| Crystal | Space group | Case | Method | Result |
|---|---|---|---|---|
| Ga5AlP4Bi2 | Pmm2 | on the lattice of Ga5AlP4Sb2 | r2SCAN | average nearest-neighbor distance 2.411 Å; ⟨d⟩ from the Bi site to its 4 NNs 2.625 Å |
| ordered Mg0.125Hg0.875S0.125Se0.875 | P3m1 | on the lattice of MgCd7SSe7 | r2SCAN | average nearest-neighbor distance 2.619 Å; ⟨d⟩ from the Hg site to its 4 NNs 2.642 Å |